Computed values

crystal, symmetry, case, theory, result
MoS2Se2Ta, -, 2D sheet, r2SCAN, unit cell dimension a 3.342 angstrom; b 5.796 angstrom; vertical distance between the top and bottom atoms 3.204 angstrom
Al8As7Sb, Cm, "In incorporated on the Al sublattice (site 5 of 8), 1 in 16", r2SCAN, unit cell dimension a 13.52 angstrom; b 4.079 angstrom; unit cell dimension c 14.12 angstrom; mean dopant–neighbour distance over the 4 closest atoms 2.625 angstrom; per-atom volume change ΔV/V0 1.287 %
rocksalt HfN, Fm-3m, "Al incorporated on the Hf sublattice, 1 in 16", PBEsol, unit cell dimension a 4.471 angstrom; mean dopant–neighbour distance over the 6 closest atoms 2.117 angstrom; per-atom volume change ΔV/V0 -1.303 %
AlB2-type ScB2, P6/mmm, "Sb substituting for Sc, 1 in 8", r2SCAN, unit cell dimension a 3.129 angstrom; unit cell dimension c 3.602 angstrom; mean dopant–neighbour distance over the 12 closest atoms 2.622 angstrom; per-atom volume change ΔV/V0 1.288 %
Ta2Si (tantalum silicide), I4/mcm, "Li incorporated on the Ta sublattice, 1 in 16", r2SCAN, unit cell dimension a 6.165 angstrom; unit cell dimension c 5.029 angstrom; mean dopant–neighbour distance over the 15 closest atoms 3.002 angstrom; per-atom volume change ΔV/V0 -0.512 %
LaBiTe (lanthanum bismuth telluride), P4/nmm, -, r2SCAN, unit cell dimension a 4.503 angstrom; unit cell dimension c 9.774 angstrom
Mg2Ta2O7 (magnesium tantalum oxide), P-1, -, HSE06, unit cell dimension a 5.103 angstrom; b 5.265 angstrom; unit cell dimension c 5.430 angstrom; mass per unit volume 6.256 g cm⁻³; mean nearest-neighbour distance 1.920 angstrom; smallest interatomic separation 1.866 angstrom
Pt2PdGe4 (platinum palladium germanide), R-3m, -, r2SCAN, unit cell dimension a 3.987 angstrom; unit cell dimension c 26.82 angstrom; mass per unit volume 10.62 g cm⁻³; mean nearest-neighbour distance 2.558 angstrom; smallest interatomic separation 2.487 angstrom
MoS6Se2W3, Imm2, -, r2SCAN+D3(BJ), unit cell dimension a 3.200 angstrom; b 25.24 angstrom; unit cell dimension c 5.536 angstrom
HfTi4Al2C3 (hafnium titanium aluminum carbide), R-3m, -, r2SCAN, unit cell dimension a 3.117 angstrom; unit cell dimension c 48.99 angstrom
Cs3Rb2AuBi2, R-3m, -, HSE06, unit cell dimension a 6.473 angstrom; unit cell dimension c 30.54 angstrom; mass per unit volume 5.325 g cm⁻³; mean nearest-neighbour distance 3.456 angstrom; average Bi nearest-neighbor distance 2.758 angstrom
Zr2PdGe2 (zirconium palladium germanide), C2/m, -, r2SCAN, unit cell dimension a 10.38 angstrom; b 4.030 angstrom; unit cell dimension c 9.699 angstrom
Ba2RuN2 (barium ruthenium nitride), I4/mmm, "La incorporated on the Ba sublattice, 1 in 10", r2SCAN, unit cell dimension a 4.147 angstrom; unit cell dimension c 12.87 angstrom; mean dopant–neighbour distance over the 5 closest atoms 2.624 angstrom; per-atom volume change ΔV/V0 -2.465 %
intermetallic Ru3CoAl4, P4/mmm, "Ga incorporated on the Co sublattice, 1 in 4", r2SCAN, unit cell dimension a 2.990 angstrom; unit cell dimension c 11.69 angstrom; mean dopant–neighbour distance over the 8 closest atoms 2.671 angstrom; per-atom volume change ΔV/V0 1.866 %
rocksalt PbTe, Fm-3m, "Re incorporated on the Pb sublattice, 6.25% Re", r2SCAN, unit cell dimension a 6.495 angstrom; mean dopant–neighbour distance over the 6 closest atoms 2.800 angstrom; per-atom volume change ΔV/V0 -1.787 %
intermetallic Be4CoAl, F-43m, -, r2SCAN, unit cell dimension a 5.936 angstrom
MoMnFeAl, P4mm, -, r2SCAN, unit cell dimension a 2.934 angstrom; unit cell dimension c 5.775 angstrom
MnNi3Ga, C2/c, -, PBEsol, unit cell dimension a 4.246 angstrom; b 12.89 angstrom; unit cell dimension c 4.252 angstrom; mass per unit volume 8.884 g cm⁻³; mean nearest-neighbour distance 2.465 angstrom; lattice angle β of the conventional cell 104.9 °
La3Au2As4 (lanthanum gold arsenide), C2/m, -, r2SCAN, unit cell dimension a 14.13 angstrom; b 4.218 angstrom; unit cell dimension c 8.928 angstrom; mass per unit volume 8.167 g cm⁻³; mean nearest-neighbour distance 2.721 angstrom; lattice angle β of the conventional cell 121.9 °
intermetallic NiCu2Al, I-4m2, -, r2SCAN, unit cell dimension a 3.647 angstrom; unit cell dimension c 6.999 angstrom; mass per unit volume 7.589 g cm⁻³; mean nearest-neighbour distance 2.527 angstrom; smallest interatomic separation 2.527 angstrom
Se2Te, -, "Ta incorporated on the Te sublattice in a sheet, 1 in 16", r2SCAN, unit cell dimension a 3.968 angstrom; vertical distance between the top and bottom atoms 3.319 angstrom; mean dopant–neighbour distance over the 6 closest atoms 2.594 angstrom; per-atom area change ΔA/A0 0.612 %
Ag4Hg3Sn2Se9 (silver mercury tin selenide), P1, "Au incorporated on the Hg sublattice (site 1 of 3), 1 in 6", PBEsol, unit cell dimension a 7.364 angstrom; b 7.374 angstrom; unit cell dimension c 10.44 angstrom; mean dopant–neighbour distance over the 4 closest atoms 2.541 angstrom; per-atom volume change ΔV/V0 -0.890 %
Cl4F2SnTl2, C2/m, "In incorporated on the Tl sublattice, 1 in 8", r2SCAN+rVV10, unit cell dimension a 8.998 angstrom; b 9.875 angstrom; unit cell dimension c 6.654 angstrom; mean dopant–neighbour distance over the 2 closest atoms 2.857 angstrom; per-atom volume change ΔV/V0 0.022 %
BiSb2GaSe6, -, sheet, PBEsol, unit cell dimension a 4.005 angstrom; b 6.790 angstrom; vertical distance between the top and bottom atoms 7.174 angstrom
FrNa2Cu3P2, R-3m, "Ba substituting for Fr, 1 in 4", r2SCAN, unit cell dimension a 5.303 angstrom; unit cell dimension c 21.37 angstrom; mean dopant–neighbour distance over the 18 closest atoms 3.694 angstrom; per-atom volume change ΔV/V0 -8.438 %
YGa5Al, P4/mmm, -, r2SCAN, unit cell dimension a 4.519 angstrom; unit cell dimension c 6.652 angstrom
HfNb3O8, R-3m, -, PBEsol, unit cell dimension a 3.584 angstrom; unit cell dimension c 32.99 angstrom
wolframite-type O4ScTa, -, "Ge incorporated on the Sc sublattice, 1 in 4", r2SCAN, unit cell dimension a 4.766 angstrom; b 5.668 angstrom; unit cell dimension c 5.097 angstrom; mean dopant–neighbour distance over the 6 closest atoms 2.041 angstrom; per-atom volume change ΔV/V0 -1.454 %
intermetallic Au5Ag, P4/mmm, -, r2SCAN, unit cell dimension a 2.924 angstrom; unit cell dimension c 12.27 angstrom
intermetallic Sr3Zn2Sn4, -, "slab model of the (110) surface, about 9 Å thick (on the ordered crystal's own axes)", PBEsol, unit cell dimension a 6.407 angstrom; b 9.021 angstrom; mean nearest-neighbour distance 2.904 angstrom; vertical distance between the top and bottom atoms 7.342 angstrom
intermetallic Sc2ZnAl3, R-3m, "Nb incorporated on the Sc sublattice, 1 in 8", r2SCAN, unit cell dimension a 5.310 angstrom; unit cell dimension c 12.71 angstrom; mean dopant–neighbour distance over the 16 closest atoms 3.087 angstrom; per-atom volume change ΔV/V0 -1.827 %
Be8O7P, Cm, far pair, r2SCAN, unit cell dimension a 9.111 angstrom; unit cell dimension c 6.732 angstrom; shortest P–P distance 4.552 angstrom